DFT results

beta-gallium(III) oxide, $\mathrm{Nb_{Ga}}$, six-fold coordinated Ga site, charge +1, 1 unpaired spin, without free-carrier scattering, 1e20 cm⁻³, directional average / PBEsol (partly with r2SCAN force constants) + T-matrix and Boltzmann transport (remark: the same calculation in r2SCAN missed its lab check on dopants that give free carriers; the defect's scattering is probably a little low; leaves out scattering by the defect's spin or reorientation) / lattice contribution to the thermal conductivity at 200 K 24.7 W/(m K) / lattice contribution to the thermal conductivity at 400 K 11.4 W/(m K) / lattice contribution to the thermal conductivity at 600 K 7.51 W/(m K)
4H-silicon carbide [P6$_3$mc, No. 186], nearest-neighbor $\mathrm{Be_{Si}}$–$\mathrm{B_{Si}}$ pair, 4H polytype, charge 0, spin 1/2, on the hexagonal site of Si and the hexagonal site of Si, about C1 symmetry, nucleus: Si with 4 C at 1.86 to 1.93 Å, 1.86 Å from the atom with the most spin / hybrid DFT (HSE06) (remark: the cell is far too small for this state) / local spin population from Voronoi analysis 0.002 electrons / s-projected spin magnetization within the atom's PAW sphere -0.001 electrons / d contribution to the site's PAW-sphere spin magnetisation 0.004 electrons
amorphous gallium-zinc oxide (2:1 Ga:Zn), Ga atom (bonded to 4 O; to 5 O without the defect; 2.41 Å from the defect) at an O vacancy with one H 2.2 Å away (charge -1; as H on metal; the missing O was bonded to 2 Ga and 1 Zn; the metals nearest to the vacant site are Ga at 1.2 Å, Zn at 1.9 Å, Ga at 2.4 Å, Ga at 2.7 Å and Zn at 3.1 Å) / DFT (r2SCAN) (remark: not checked against measurements; a learned potential made the glass; metals trap two of the electrons; without the cell's charged background, about 0.2 eV higher per unit of positive charge; with the core hole its sign may differ) / initial-state ΔBE(Ga 1s) vs. the Ga mean in the defect-free film 0.20 eV / initial-state Ga 1s core-level binding energy shift relative to the same atom in the defect-free structure 0.45 eV
uncovered (0001) face of ruthenium, O atom (bonded to C) of intact adsorbed COS, at a coverage of 0.99/nm² / PBEsol ΔSCF on r2SCAN+rVV10 geometries (remark: not checked against measurements; at best metastable, as a reacted form is lower) / O 1s binding energy shift relative to O bonded to C in gas-phase COS (work function of the adsorbate-free surface added) -2.53 eV